Computed values

GaAl$_{4}$P$_{2}$Sb$_{3}$(010) slab in Cm, 4.2 Å film
functional: rev-vdW-DF2
calculated smallest direct gap: 1.682 eV

Sc5Co4Ga in P4/mmm, (110) surface, 6.6 Å film
functional: r2SCAN
density of states within about 0.2 eV of the Fermi level: 0.666 states/eV per atom
spin polarisation near the Fermi level: -16.30 %
largest spin moment on one atom: 1.493 μB

MgCdZnSe$_{3}$(10$\bar{1}$0) slab in P6$_{3}$mc, 10.8 Å film
functional: LDA
calculated smallest direct gap: 1.602 eV

Ba4Cu4P2SbAs in Imm2
functional: AM05
remark: doubtful: it includes the strain energy of another functional's geometry
energy of mixing from Ba2Cu2PAs and Ba2Cu2PSb in the P-6m2 structure: 1.423 meV/atom

TaW$_{2}$MoP$_{4}$(11$\bar{2}$0) slab in P$\bar{6}$m2, 8.1 Å film
functional: r2SCAN
surface energy: 2.60 J/m2

Sr$_{3}$TaTi$_{2}$O$_{9}$ in P$\bar{3}$m1, neutral Ta-on-Ti antisite (TaTi), 45-atom cell, from the pure elements
functional: r2SCAN
defect formation energy: 1.61 eV

Si$_{8}$C$_{7}$Ge in Pmm2, C-site N (NC) (site 2 of 5), 1 in 14
functional: PBEsol
substitution energy: -0.40 eV

Ti3W2Zn, (110) film, about 9 Å thick, with V for the outermost Ti
functional: BLYP
density of states within about 0.2 eV of the Fermi level: 1.144 states/eV per atom
spin polarisation near the Fermi level: -9.24 %

Fe$_{3}$Co$_{2}$Ni$_{2}$(11$\bar{2}$0) slab in R3m, 6.2 Å film
functional: LDA
density of states within about 0.2 eV of the Fermi level: 1.161 states/eV per atom
spin polarisation near the Fermi level: -74.12 %
largest spin moment on one atom: 3.045 μB

CsClF$_{6}$(11$\bar{2}$0) slab in R$\bar{3}$, 7.9 Å film
functional: HSE06
ionization energy: 8.37 eV

Pd$_{5}$InSe in P4/mmm, In-site Sn (SnIn), 1 in 4
functional: rev-vdW-DF2
density of states within about 0.4 eV of the Fermi level: 0.473 states/eV per atom

Mg$_{2}$Zn$_{3}$SSe$_{4}$ in Cm
functional: r²SCAN+SOC
hole mass (harmonic mean over directions): 0.423 m_e

Y$_{2}$ZrPd$_{9}$ in P4/mmm
functional: r2SCAN
lattice constant a: 4.054 Å
lattice constant c: 12.23 Å

Y$_{2}$CuGa(110) slab in P4/mmm, 7.3 Å film
functional: LDA
density of states within about 0.2 eV of the Fermi level: 0.848 states/eV per atom

Au$_{2}$In$_{6}$Sn(10$\bar{1}$0) slab in P$\bar{3}$m1, 8.0 Å film
functional: PBEsol
remark: doubtful
density of states within about 0.2 eV of the Fermi level: 0.399 states/eV per atom

HfCo$_{6}$Si$_{6}$ in P6/mmm
functional: r2SCAN
volume: 11.7 Å³/atom

Rh$_{2}$In$_{2}$Sn in P$\bar{3}$m1
functional: PBEsol
bulk modulus: 137 GPa

Pd$_{2}$ZnIn$_{2}$, film with its surfaces parallel to the (100) planes, about 10 Å thick (on the ordered crystal's own axes), with Sn for the outermost In
functional: HISS+SOC
work function: 4.80 eV

Au$_{4}$InSn$_{2}$(010) slab in Pbam, 15.6 Å film
functional: HSE06
density of states within about 0.2 eV of the Fermi level: 0.281 states/eV per atom

W$_{3}$SeS$_{4}$Te in Cm
functional: HSE06+D3
volume: 19.8 Å³/atom

Hf$_{2}$SSe$_{3}$ in P3m1, Hf-site Zr (ZrHf) (next to 6 Se), 1 in 8
functional: r2SCAN
remark: doubtful: it includes the strain energy of another functional's geometry
substitution energy: -0.03 eV

ThAsS(101) slab in P4/nmm, 14.3 Å film
functional: SG4
remark: doubtful: it includes the strain energy of another functional's geometry
surface energy: 1.02 J/m2

TaIrNiZn in I$\bar{4}$m2
functional: PBEsol
density of states within about 0.2 eV of the Fermi level: 0.436 states/eV per atom
mean Fermi velocity: 1.970 10⁵ m/s
shear modulus (Hill average): 72.29 GPa
Young's modulus (Hill average): 197.2 GPa
elastic constant C11: 266.0 GPa
elastic constant C12: 227.4 GPa

CoNi2Cu5 in Pm
functional: r2SCAN
density of states within about 0.4 eV of the Fermi level: 0.645 states/eV per atom
spin polarisation near the Fermi level: -49.01 %
largest spin moment on one atom: 2.017 μB